Computed values

Compound  System  Method  Remark  Result
aqueous Sc-O scission with HF2⁻ as the etching species (ScCl2(H2O)-OSc(OH)2(H2O) cluster for Sc2O3)  3 additional explicit H₂O, etchant at 1 mol L⁻¹, path starting with binding of the new group at the metal center  r²SCAN-D4/SMD//B3LYP-D4  this method missed its lab check; includes the metal's uptake of water; the metal may hold too few waters; forms with a further bridge, which can be much lower, were left out  G(reactant complex) − G(separated reactants) at 25 °C -104.5 kJ/mol; ΔG_TS1 relative to the sum of the isolated reactants (Sc–F bond making, T = 25 °C) -78.2 kJ/mol; Gibbs free energy at 25 °C of intermediate Int1 (after the metal binds a new ligand other than water, before bond cleavage) referenced to the infinitely separated reactants -139.8 kJ/mol; relative free energy of TS2 at 25 °C (Sc-F bond formation, separated reactants taken as zero) -110.8 kJ/mol; free energy of intermediate 2, with the bond unbroken and a new non-aqua ligand on the metal centre, relative to the isolated reactants at 25 °C -160.7 kJ/mol; ΔG(separated reactants → TS3) at 25 °C with 2 H transfers in TS3 -134.1 kJ/mol
SiH2(SiH3)-H + CH3COOOH reaction (Si-H oxidation in water, cluster model of Si)  one-step oxidation, [etchant] = 1 M, 3 extra explicit H2O  ωB97M-V/C-PCM//B3LYP-D4  this method missed its lab check  G(reactant complex) − G(separated reactants) at 25 °C 34.3 kJ/mol; free-energy barrier relative to infinitely separated reactants, Si-O forms, H-O forms, Si-H breaks, O-O breaks, H transfer, 25 °C 152.7 kJ/mol; Gibbs free energy of the product complex relative to the separated reactants at 25 °C -387.1 kJ/mol
aqueous Si-N bond scission in Si(OSiH3)2(NH2)-NHSiH3, a silicon oxynitride cluster, by HF in the presence of HCl  associative mechanism, 3 additional explicit waters, preformed etchant complex at 1 mol/L  ωB97M-V/C-PCM//B3LYP-D4  this method missed its lab check  G(reactant complex) − G(separated reactants) at 25 °C -24.9 kJ/mol; first transition-state free energy with respect to infinitely separated reactants (silicon–fluorine bond formation and hydrogen transfer, 25 °C) -6.0 kJ/mol; ΔG for forming the first intermediate, an adduct, from the separate reactants at 25 °C -34.8 kJ/mol; Gibbs free energy change from the isolated reactants to the second transition state (hydrogen transfer) at 25 °C -41.4 kJ/mol; Gibbs free energy change from the separated reactants to the second intermediate, an adduct, at 25 °C -61.4 kJ/mol; G_rel of the 3rd TS (Si-O bond-forming step, T = 25 °C, zero at separated reactants) -48.1 kJ/mol
reaction of H3PO4 with Ge(OH)3–OGe(OH)3 (model compound for GeO2) that cleaves the Ge–O linkage in aqueous solution  2 added explicit waters, c(etchant) = 1 mol/L, along the associative path  PBE0-D3(BJ)/SMD//B3LYP-D4  this method missed its lab check  G(reactant complex) − G(separated reactants) at 25 °C -5.8 kJ/mol; ΔG_TS1 relative to the sum of the isolated reactants (Ge–O bond making, T = 25 °C) 21.2 kJ/mol; ΔG for forming the first intermediate, an adduct, from the separate reactants at 25 °C 12.8 kJ/mol; Gibbs free energy change from the isolated reactants to the second transition state (hydrogen transfer) at 25 °C 28.5 kJ/mol; Gibbs free energy change from the separated reactants to the second intermediate, an adduct, at 25 °C 22.1 kJ/mol; Gibbs free energy of TS3 (Ge-O bond cleavage) relative to the separated reactants at 25 °C 25.0 kJ/mol
Si-N bond scission by aqueous HF in Si(OH)3-NHSiH3 (a model cluster for Si3N4)  etchant 1 mol dm⁻³, 1 additional explicit solvent water, associative mechanism  DLPNO-CCSD(T)/CBS//B3LYP-D4 plus ωB97M-V/SMD solvation  this method missed its lab check  G(reactant complex) − G(separated reactants) at 25 °C 25.7 kJ/mol; ΔG_TS1 relative to the sum of the isolated reactants (Si–F bond making, T = 25 °C) 70.2 kJ/mol; free energy of the adduct intermediate relative to the isolated reactants at 25 °C -16.3 kJ/mol; ΔG‡(TS2) with respect to the separated reactants for Si–N bond scission at 25 °C -11.9 kJ/mol; Gibbs free energy of the product complex relative to the separated reactants at 25 °C -37.1 kJ/mol
H3PO4-mediated Si–O bond scission in aqueous Si(OH)3-OAl(OH)2(H2O) (a molecular model of aluminum silicate)  3 added explicit waters, c(etchant) = 1 mol/L, along the associative path  LC-ωPBE-D3(BJ)/SMD//B3LYP-D4  this method missed its lab check; includes the metal's uptake of water; the metal may hold too few waters; forms with a further bridge, which can be much lower, were left out  G(reactant complex) − G(separated reactants) at 25 °C -25.5 kJ/mol; first transition-state free energy with respect to infinitely separated reactants (silicon–oxygen bond formation and hydrogen transfer, 25 °C) 17.9 kJ/mol; free energy of the adduct intermediate relative to the isolated reactants at 25 °C 12.8 kJ/mol; ΔG‡(TS2) with respect to the separated reactants for Si–O bond scission at 25 °C 39.0 kJ/mol
GeH(OH)2–SiH3 + H2O (aqueous Ge–Si cleavage assisted by NH3, SiGe cluster model)  3 added explicit waters, c(etchant) = 1 mol/L, along the associative path  r²SCAN-D4/SMD//B3LYP-D4  this method missed its lab check  G(reactant complex) − G(separated reactants) at 25 °C 6.2 kJ/mol; ΔG for forming the first intermediate, an adduct, from the separate reactants at 25 °C 39.8 kJ/mol; ΔG‡(TS2) with respect to the separated reactants for Ge–Si bond scission at 25 °C 113.2 kJ/mol; G_rel of intermediate 2 after bond scission and attachment of a new group to the center (25 °C, reference: separated reactants) 95.8 kJ/mol; free energy of the H-transfer transition state TS3 relative to the isolated reactants at 25 °C 95.9 kJ/mol; Gibbs free energy of the product complex relative to the separated reactants at 25 °C -10.8 kJ/mol
silicon nitride wet-etch step in which aqueous F⁻ with NH4⁺ breaks the Si-N bond of the model cluster Si(NH2)F2-NHSiH3  associative mechanism, 3 additional explicit waters, preformed etchant complex at 1 mol/L  ωB97M-V/SMD//B3LYP-D4  this method missed its lab check  G(reactant complex) − G(separated reactants) at 25 °C 24.3 kJ/mol; ΔG for forming the first intermediate, an adduct, from the separate reactants at 25 °C -9.3 kJ/mol; Gibbs free energy change from the isolated reactants to the second transition state (hydrogen transfer) at 25 °C 3.8 kJ/mol; Gibbs free energy change from the separated reactants to the second intermediate, an adduct, at 25 °C -15.6 kJ/mol; ΔG(TS3) vs. separated reactants (Si–O formation, H transfer, 25 °C) 12.0 kJ/mol; Gibbs free energy change for forming the third intermediate (adduct) from the isolated reactants at 25 °C -30.2 kJ/mol
Si–O bond-breaking step in the wet etching of SiO2 (modeled by the Si(OH)F2-OSi(OH)3 cluster) by aqueous HF with HCl  associative mechanism, 3 additional explicit waters, preformed etchant complex at 1 mol/L  ωB97M-V/SMD//B3LYP-D4  this method missed its lab check  G(reactant complex) − G(separated reactants) at 25 °C 17.9 kJ/mol; ΔG_TS1 relative to the sum of the isolated reactants (Si–F bond making, T = 25 °C) 36.4 kJ/mol; ΔG for forming the first intermediate, an adduct, from the separate reactants at 25 °C 15.2 kJ/mol; Gibbs free energy change from the isolated reactants to the second transition state (hydrogen transfer) at 25 °C 22.7 kJ/mol; Gibbs free energy change from the separated reactants to the second intermediate, an adduct, at 25 °C 22.7 kJ/mol; Gibbs free energy of TS3 (Si-O bond cleavage) relative to the separated reactants at 25 °C 27.7 kJ/mol
Si-H bond oxidation by H2O2 together with HCl in water, with the Si(SiH3)2F-H cluster representing silicon  3 additional explicit water molecules, 1 M preassociated etchant, stepwise oxidation  r²SCAN-D4/SMD//B3LYP-D4  this method missed its lab check  G(reactant complex) − G(separated reactants) at 25 °C 16.6 kJ/mol; free energy of the adduct intermediate relative to the isolated reactants at 25 °C 60.8 kJ/mol; Gibbs free energy change from the free reactants to the second transition state (H–O bond forms as the Si–H and O–O bonds break) at 25 °C 75.6 kJ/mol; Gibbs free energy of the product complex relative to the separated reactants at 25 °C -428.8 kJ/mol
Si–H bond breaking in the native-oxide-on-silicon model Si(OSiH3)2(SiH3)–H by the HF2⁻ anion and NH4⁺ cation in aqueous solution  associative mechanism, 3 additional explicit waters, preformed etchant complex at 1 mol/L  r²SCAN-D4/SMD//B3LYP-D4  this method missed its lab check  G(reactant complex) − G(separated reactants) at 25 °C 30.6 kJ/mol; ΔG_TS1 relative to the sum of the isolated reactants (Si–F bond making, T = 25 °C) 42.5 kJ/mol; free energy of the adduct intermediate relative to the isolated reactants at 25 °C 34.5 kJ/mol; ΔG‡ of TS2 (Si–H scission with H transfer, 25 °C) measured from the separated reactants 47.2 kJ/mol; Gibbs free energy of the product complex relative to the separated reactants at 25 °C -91.0 kJ/mol
aqueous-phase scission of the silicon–germanium bond in SiH2(GeH3)-GeH3 (a molecular model for SiGe) by the F⁻ ion  4 added explicit waters, c(etchant) = 1 mol/L, along the associative path  PBE0-D3(BJ)/SMD//B3LYP-D4  this method missed its lab check  G(reactant complex) − G(separated reactants) at 25 °C 25.5 kJ/mol; ΔG_TS1 relative to the sum of the isolated reactants (Si–F bond making, T = 25 °C) 56.7 kJ/mol; ΔG for forming the first intermediate, an adduct, from the separate reactants at 25 °C 46.3 kJ/mol; G_rel of intermediate 2 after bond scission and attachment of a new group to the center (25 °C, reference: separated reactants) 70.8 kJ/mol; ΔG(INT3) vs. separated reactants (bond broken, new group on the center, 25 °C) 78.1 kJ/mol; Gibbs free energy change at 25 °C from the separated reactants to transition state 4 (H-transfer step) 84.8 kJ/mol